Simulation summary

We ran r²SCAN on barium bismuth oxide (BaBi2O4) (Cmcm, No. 63) and found that its effective mass of electrons is 0.62 m0. When sodium calcium gallium oxide (NaCa2GaO4) (I-42m, No. 121) is calculated with HSE06, the effective mass of electrons is 0.40 m0. We ran GFN1-xTB (tight binding) on SnSi7C8 (R3m, No. 160) ((0001) biaxial strain, ε∥ = +2%, ε⊥ = 0) and found that its effective mass of electrons is 0.75 m0. We ran PBEsol on bismuth indium oxide (BiInO3) (P2/m, No. 10) and found that its effective mass of electrons is 0.47 m0. We ran LDA on Cs2TaOBr5 (I4mm, No. 107) (using the Cs2TaOCl5 cell parameters) (remark: doubtful) and found that its effective mass of electrons is 0.60 m0. We ran LDA on Ba5Bi2OSe (P4/mmm, No. 123) and found that its effective mass of electrons is 0.17 m0. When LiAg2Cl3 (Cmmm) is calculated with r²SCAN, the effective mass of electrons is 0.32 m0. We ran r²SCAN on SrIn2O4 (Ama2) (+1.5% biaxial strain in the (001) plane, other dimensions held) and found that its effective mass of electrons is 0.33 m0. When vanadium niobium oxide (VNbO5) (P4/nmm, No. 129) is calculated with optB88-vdW (remark: doubtful), the effective mass of electrons is 1.50 m0. We ran HSE06 on tin lead oxide (Sn3Pb5O8) (I4mm, No. 107) and found that its effective mass of electrons is 0.33 m0. We ran AK13 on Cu4Lu4Se7S (Imm2) and found that its effective mass of electrons is 0.40 m0. We ran r²SCAN on zirconium platinum oxide (ZrPtO4) (I41md, No. 109) and found that its effective mass of electrons is 1.16 m0. We ran PBEsol on Ca3Al2S5Se (R3, No. 146) and found that its effective mass of electrons is 0.37 m0. When magnesium gallium hafnium oxide (MgGa2HfO6) (R3, No. 146) is calculated with r²SCAN, the effective mass of electrons is 0.38 m0. When potassium thallium oxide (KTlO) (C2/m, No. 12) (+0.8% [100] uniaxial strain) is calculated with vdW-DF, the effective mass of electrons is 0.41 m0. We ran LDA on spinel CdAl2O4 (Fd-3m, No. 227) (at 4 GPa) and found that its effective mass of electrons is 0.32 m0. When wolframite-type InTaO4 (+2% (010) biaxial strain) is calculated with mBJ, the effective mass of electrons is 1.23 m0. When InScB2N4 (I-42m, No. 121) is calculated with TASK, the effective mass of electrons is 0.59 m0. When wolframite-type InNbO4 (+0.8% [100] uniaxial strain) is calculated with r²SCAN (remark: doubtful), the effective mass of electrons is 1.14 m0. We ran r²SCAN+rVV10 on C7H7NO3Te (P-1) and found that its effective mass of electrons is 2.74 m0. When calcium bismuth tantalum oxide (Ca2BiTaO6) (Fm-3m, No. 225) is calculated with MGGAC, the effective mass of electrons is 0.65 m0. When magnesium cadmium tin oxide (Mg2CdSn3O6) (Cm, No. 8) is calculated with r²SCAN, the effective mass of electrons is 0.29 m0. When HfZr2S2Se4 (P3m1, No. 156) is calculated with r²SCAN+D3(BJ), the effective mass of electrons is 0.55 m0. When Sr2Cu2MgO2Se2 (I4/mmm, No. 139) is calculated with r²SCAN, the effective mass of electrons is 0.22 m0. We ran PBEsol on magnesium silver aluminum selenide (MgAgAlSe3) (Cm, No. 8) (-2% [010] uniaxial strain) and found that its effective mass of electrons is 0.14 m0. We ran HSE06 on barium zirconium titanium oxide (Ba3ZrTi2O9) (P-3m1, No. 164) and found that its effective mass of electrons is 0.61 m0. When LaYO2Te (I4mm, No. 107) is calculated with PBEsol, the effective mass of electrons is 5.10 m0. When CdGaAlSe3Te (P1, No. 1) is calculated with r²SCAN, the effective mass of electrons is 0.19 m0. When Ca2USb2O10 (C2/m, No. 12) is calculated with r²SCAN+D3(BJ) (remark: doubtful), the effective mass of electrons is 8.34 m0. We ran r²SCAN on Ba2VO3H (Immm) and found that its effective mass of electrons is 2.77 m0. When Al3Ga3S6TeSe2 (Cm, No. 8) ((001) biaxial strain, ε∥ = +3%, ε⊥ = 0) is calculated with TASK (remark: doubtful), the effective mass of electrons is 0.50 m0. When Cu2AgInTiSe4 (P-42m) is calculated with HSE06, the effective mass of electrons is 0.90 m0.